First-principles data

Crystal & Case & Method & Remark & Result \\
\hline
non-crystalline GeS₂ & one H2O molecule, at the saddle point of the hop through one cell's limiting aperture, centered 1.6 Å from the closest atom of the undeformed glass, nearest contact H–S 2.27 Å & r2SCAN+rVV10 & a learned potential made the glass; a lower path may be missing & net charge of the molecule from Bader analysis -0.01 e; longest molecular bond length 0.972 Å; largest single-atom displacement of the glass network 3.19 Å; ΔE_strain of the amorphous host 0.19 eV; host distortion energy retained after the gas is removed 0.06 eV \\
a-SiOₓ (x = 1.5, Si₄₄O₆₆ model) & one HF molecule, energetically preferred site in one glass model, centered 2.68 Å from the nearest atom of the unperturbed network, closest approach H–O at 1.73 Å, guest at rest & r2SCAN+rVV10 & the glass is a bond-switching model & net charge of the molecule from Bader analysis -0.04 e; length of the intramolecular bond (r_intra) 0.952 Å; largest single-atom displacement of the glass network 0.07 Å; ΔE_strain of the amorphous host 0.05 eV \\
non-crystalline Ta₂O₅ & one triplet O2 molecule, at rest in the lowest-energy site of one cell, centered 2.45 Å from the nearest atom of the pristine glass, shortest O–O contact 2.60 Å & r2SCAN+rVV10 & a learned potential made the glass; the search can miss sites where the gas takes an electron or reacts & net charge of the molecule from Bader analysis -0.06 e; guest-to-free-molecule spin moment ratio 0.97; length of the intramolecular bond (r_intra) 1.224 Å; largest single-atom displacement of the glass network 0.23 Å; ΔE_strain of the amorphous host 0.09 eV \\
amorphous MgSiO3 & one N2 molecule, at one cell's bottleneck, centred 1.22 Å from the nearest atom of the undisturbed glass, closest contact N to Mg 2.15 Å, at the transition state & r2SCAN+rVV10 & a learned potential made the glass; bonds of the glass change; counted from a lower form of the glass & net charge of the molecule from Bader analysis -0.25 e; length of the intramolecular bond (r_intra) 1.120 Å; largest single-atom displacement of the glass network 1.26 Å; ΔE_strain of the amorphous host 1.38 eV \\
non-crystalline GeSe₂ & one H2 molecule, energetically preferred site in one glass model, centered 3.15 Å from the nearest atom of the unperturbed network, closest approach H–Se at 3.05 Å, guest at rest & r2SCAN+rVV10 & a learned potential made the glass & net charge of the molecule from Bader analysis -0.02 e; length of the intramolecular bond (r_intra) 0.748 Å; largest single-atom displacement of the glass network 0.05 Å; ΔE_strain of the amorphous host 0.00 eV \\
non-crystalline Ga₂O₃ & one N2 molecule, at the saddle point of the hop through one cell's limiting aperture, centered 1.81 Å from the closest atom of the undeformed glass, nearest contact N–O 2.26 Å & r2SCAN+rVV10 & a learned potential made the glass; bonds of the glass change; for the intact gas, which may also react with the glass; the barrier is only a lower bound for its path & net charge of the molecule from Bader analysis -0.16 e; length of the intramolecular bond (r_intra) 1.118 Å; largest single-atom displacement of the glass network 0.78 Å; ΔE_strain of the amorphous host 2.02 eV \\
non-crystalline ZrSiO₄ & one N2 molecule, at one cell's bottleneck, in a ring of 3 Zr, 4 Si and 7 O atoms, centred 1.59 Å from the nearest atom of the undisturbed glass, closest contact N to O 2.41 Å, at the transition state & r2SCAN+rVV10 & a learned potential made the glass & net charge of the molecule from Bader analysis -0.04 e; length of the intramolecular bond (r_intra) 1.112 Å; largest single-atom displacement of the glass network 0.88 Å; ΔE_strain of the amorphous host 1.39 eV \\
amorphous As2Se3 & one H2O molecule, at one cell's lowest site, centred 1.5 Å from the nearest atom of the undisturbed glass, closest contact H to Se 2.37 Å, at rest & r2SCAN+rVV10 & a learned potential made the glass & net charge of the molecule from Bader analysis -0.07 e; longest molecular bond length 0.979 Å; largest single-atom displacement of the glass network 1.95 Å; ΔE_strain of the amorphous host 0.16 eV; host distortion energy retained after the gas is removed 0.04 eV \\
H-containing amorphous SiBCN (8 at.% H, simulated as Si₂₈B₂₄N₅₄C₈H₁₀) & one NO molecule, energetically preferred site in one glass model, centered 3.01 Å from the nearest atom of the unperturbed network, closest approach N–H at 2.44 Å, guest at rest & r2SCAN+rVV10 & the glass is a bond-switching model; the search can miss sites where the gas takes an electron or reacts; for the intact gas, which may also react with the glass & net charge of the molecule from Bader analysis -0.03 e; guest-to-free-molecule spin moment ratio 0.95; length of the intramolecular bond (r_intra) 1.161 Å; largest single-atom displacement of the glass network 0.03 Å; ΔE_strain of the amorphous host 0.01 eV \\
non-crystalline Nb₂O₅ & one N2 molecule, energetically preferred site in one glass model, centered 2.77 Å from the nearest atom of the unperturbed network, closest approach N–Nb at 2.60 Å, guest at rest & r2SCAN+rVV10 & a learned potential made the glass & net charge of the molecule from Bader analysis 0.00 e; length of the intramolecular bond (r_intra) 1.110 Å; largest single-atom displacement of the glass network 0.14 Å; ΔE_strain of the amorphous host 0.08 eV \\
non-crystalline Y₂O₃ & one H2 molecule, at one cell's bottleneck, in a ring of 3 Y and 3 O atoms, centred 1.68 Å from the nearest atom of the undisturbed glass, closest contact H to O 1.62 Å, at the transition state & r2SCAN+rVV10 & a learned potential made the glass; bonds of the glass change; for the intact gas, which may also react with the glass; counted from a lower form of the glass; a lower path may be missing & net charge of the molecule from Bader analysis -0.09 e; length of the intramolecular bond (r_intra) 0.777 Å; largest single-atom displacement of the glass network 0.84 Å; ΔE_strain of the amorphous host 0.70 eV \\
non-crystalline GeO₂ & one N2 molecule, at one cell's bottleneck, in a ring of 8 Ge and 8 O atoms, centred 1.38 Å from the nearest atom of the undisturbed glass, closest contact N to O 2.63 Å, at the transition state & r2SCAN+rVV10 & a learned potential made the glass; bonds of the glass change & net charge of the molecule from Bader analysis -0.02 e; length of the intramolecular bond (r_intra) 1.112 Å; largest single-atom displacement of the glass network 1.42 Å; ΔE_strain of the amorphous host 1.02 eV \\